{"compound": "Mg2GaGe", "space_group": "No. 11", "system": "(010) slab, 7.9 Å thick", "method": "AM05", "workfunction [eV]": 3.8}
{"compound": "Pd2Au5Ag2", "system": "(001) slab, about 8 Å thick, orientation given in the ordered crystal's axes, with zinc in place of the outermost gold", "method": "r2SCAN meta-GGA", "workfunction [eV]": 4.1}
{"compound": "La3B2N4", "space_group": "No. 71", "system": "(100) slab, 5.4 Å thick", "method": "r2SCAN meta-GGA", "remark": "doubtful: the cells may differ in a second way, such as a distortion that only some of them made, so their differences needn't come from the stated change", "workfunction [eV]": 3.1}
{"compound": "Sc4Bi2O", "space_group": "No. 139", "system": "(100) slab, 10.7 Å thick", "method": "DFT-LDA", "workfunction [eV]": 3.6}
{"compound": "Nb4GaGe", "space_group": "No. 124", "system": "(101) slab, 10.0 Å thick", "method": "vdW-DF2", "workfunction [eV]": 4.3}
{"compound": "La2PdGe2", "space_group": "No. 12", "system": "(010) slab, 4.4 Å thick", "method": "vdW-DF3-opt1", "workfunction [eV]": 2.9}
{"compound": "WRh3", "space_group": "No. 194", "system": "(10-10) slab, 9.4 Å thick", "method": "HSE06 hybrid DFT", "workfunction [eV]": 4.9}
{"compound": "BaPd2Al5", "space_group": "Immm", "system": "(010) surface, 14.6 Å film", "method": "r2SCAN meta-GGA", "workfunction [eV]": 3.4}
{"compound": "MoPt3", "space_group": "No. 47", "system": "(110) slab, 9.0 Å thick", "method": "DFT (PBEsol)", "workfunction [eV]": 5.4}
{"compound": "CaMgGa2Al", "space_group": "No. 119", "system": "(100) slab, 8.5 Å thick", "method": "r2SCAN meta-GGA", "workfunction [eV]": 3.8}
{"compound": "Ti5Ge", "space_group": "No. 65", "system": "(010) slab, 19.1 Å thick", "method": "DFT (PBEsol)", "workfunction [eV]": 4.6}
{"compound": "TaNiGa", "space_group": "No. 189", "system": "(10-10) slab, 5.4 Å thick", "method": "r2SCAN meta-GGA", "workfunction [eV]": 4.3}
{"compound": "Ca4SnP", "space_group": "No. 123", "system": "(101) slab, 8.2 Å thick", "method": "r2SCAN+SOC", "workfunction [eV]": 1.9}
{"compound": "MgRh3In2", "space_group": "No. 164", "system": "(10-10) slab, 7.7 Å thick", "method": "HISS", "remark": "doubtful", "workfunction [eV]": 4.3}
{"compound": "Pb3Sn3SeTe5", "space_group": "No. 10", "system": "(110) slab, 3.9 Å thick", "method": "r2SCAN meta-GGA", "workfunction [eV]": 4.2}
{"compound": "HgTl", "system": "(110) slab, roughly 11 Å in thickness, outermost Hg sites occupied by Mg", "method": "r2SCAN meta-GGA", "workfunction [eV]": 3.6}
{"compound": "W5As4", "space_group": "No. 87", "system": "(110) slab, 6.8 Å thick", "method": "r2SCAN meta-GGA", "workfunction [eV]": 4.1}
{"compound": "Mg8Ag6Sn", "space_group": "No. 148", "system": "(10-11) slab, 12.8 Å thick", "method": "optPBE-vdW", "workfunction [eV]": 4.1}
{"compound": "Y2RhPd", "space_group": "No. 225", "system": "(110) slab, 9.7 Å thick", "method": "r2SCAN meta-GGA", "workfunction [eV]": 3.4}
{"compound": "TiTaB3", "space_group": "No. 63", "system": "(001) slab, 10.7 Å thick", "method": "HSE06 hybrid DFT", "workfunction [eV]": 4.4}
{"compound": "CrIr2Rh", "space_group": "I-4m2", "system": "(100) surface, 7.5 Å film", "method": "DFT-LDA", "remark": "doubtful", "workfunction [eV]": 5.0}
{"compound": "MgScRhPd", "system": "(110) slab, ≈11-Å-thick layer", "method": "DFT (PBEsol)", "workfunction [eV]": 4.1}
{"compound": "Rh5Al", "space_group": "No. 65", "system": "(010) slab, 11.4 Å thick", "method": "r2SCAN+SOC", "workfunction [eV]": 4.8}
{"compound": "PdAuAg4", "space_group": "No. 12", "system": "(010) slab, 4.1 Å thick", "method": "DFT (PBEsol)", "workfunction [eV]": 4.8}